compound; space group; functional; result
Gd-Ni-Pb compound Gd2Ni2Pb; P4/mbm; DFT-r2SCAN; incompressibility 83 GPa
MnUO4; Cmmm; r2SCAN+U; net magnetic moment μ 0.83 μB per atom
aluminum rhenium oxide (AlReO4); C2/m; DFT-r2SCAN; incompressibility 264 GPa
lithium niobium vanadium oxide (Li2NbV3O8); P4332; r2SCAN+U; average volume per atom 10.7 Å3/atom
lanthanum chromium osmium oxide (La2CrOsO6); P21/c; DFT-r2SCAN; "crystal density 8.33 g/cm³; E_hull (compound itself excluded from the hull) 150 meV atom⁻¹; E_coh 6.32 eV per atom"
Nb7B4C4; Immm; DFT-PBE; net magnetic moment μ 0.00 μB per atom
La5S8I15; Cm; DFT-r2SCAN; E_hull (compound itself excluded from the hull) 17 meV atom⁻¹
Pt-Au-In compound PtAu7In2; Cmmm; DFT-r2SCAN; formation energy per atom -0.15 eV per atom
rhenium manganese boride (ReMnB); Pnma; DFT-r2SCAN; average volume per atom 10.4 Å3/atom
Rb-K-Au compound Rb2K2Au9; R-3m; DFT-r2SCAN; "crystal density 10.16 g/cm³; E_hull (compound itself excluded from the hull) 17 meV atom⁻¹; E_coh 2.92 eV per atom; DOS at EF 0.30 per eV per atom"
manganese iron fluoride (MnFe2F6); P42/mnm; r2SCAN+U; "maximum atomic magnetic moment μ_max 4.22 Bohr magnetons; saturation magnetisation μ_0M_s 0.00 T; energy change from FM to the most stable non-FM ordering -21 meV per magnetic atom"
Tl2Se; P-3m1; DFT-HSE06; calculated bandgap 0.06 eV
nickel manganese sulfide (NiMnS2); R-3m; DFT-r2SCAN; "maximum atomic magnetic moment μ_max 4.47 Bohr magnetons; saturation magnetisation μ_0M_s 1.26 T"
hafnium aluminum carbide (Hf3Al4C6); R-3m; DFT-r2SCAN; "crystal density 7.68 g/cm³; E_hull (compound itself excluded from the hull) 19 meV atom⁻¹; E_coh 6.70 eV per atom; DOS at EF 0.14 per eV per atom"
lithium zinc manganese sulfide (LiZnMn2S4); I-4; DFT-r2SCAN; net magnetic moment μ 1.12 μB per atom
V-Ga-Al compound V11Ga2Al3; P-4m2; DFT-PBE; formation energy per atom -0.18 eV per atom